Q: What does a test of r2SCAN+U's magnetic order (no splitting calculated) give for CrF3 in Fd-3m?
A: The HSE06-calculated average altermagnetic (AM) splitting of opposite-spin bands is 0.000 eV.

Task: estimate the a test of r2SCAN+U's magnetic order (no splitting calculated) result for CoO (cobalt monoxide) in P42/mnm.
Answer: HSE06-calculated average altermagnetic (AM) splitting of opposite-spin bands 0.000 eV

Q: What does a study of an altermagnet's splitting in HSE06 (with r2SCAN's k-mesh correction) give for MnFeCl4 in P21212 (remark: from a coarse k-mesh)?
A: The HSE06-calculated average altermagnetic (AM) splitting of opposite-spin bands is 0.087 eV.

Q: What does a test of r2SCAN+rVV10's magnetic order (no splitting calculated) give for K2OsCOBr5 in Pnma?
A: The HSE06-calculated average altermagnetic (AM) splitting of opposite-spin bands is 0.000 eV.